Calculated properties

formula, space group, system, method, remark, ΔE_f [eV]
PbSiGe2, P3m1, "neutral Pb vacancy (next to 4 Ge), 32-atom cell, from the pure elements", DFT (LDA), -, 0.56
Nb4C2PS, P-6m2, "neutral C vacancy, under +2.4% of biaxial strain in the (0001) plane, 32-atom cell, from the pure elements", PET-MAD-S 1.6 (machine-learned potential), -, 1.50
B2 TaW, -, "neutral Ta(W), tungsten-rich, 32 atoms/cell", DFT-PBE, -, 0.38
rhombohedral ordered Ge0.75Si0.25, #166, "neutral Ge(i), silicon-rich, 32 atoms/cell", DFT-PBEsol, -, 2.85
monoclinic ordered Sn0.25Ge0.75S0.25Se0.75, #6, "neutral Sn(Se) (next to 3 Ge), 32-atom cell, chemical potentials of the pure elements", DFT-PBE, doubtful: it includes the strain energy of another functional's geometry, 2.03
trigonal ordered W0.5Mo0.5S0.5Se1.5, #156, "neutral V(Se) (site 2 of 3), 24-atom cell, chemical potentials of the pure elements", rev-vdW-DF2, -, 2.93
tetragonal As2Ni2Sr, #139, "neutral V(As), 25-atom cell, chemical potentials of the pure elements", PET-OMAD-S (machine-learned potential), -, 2.10
tetragonal CNTiZr, #123, "neutral V(Ti), 32-atom cell, chemical potentials of the pure elements", DFT-PBEsol, -, 4.78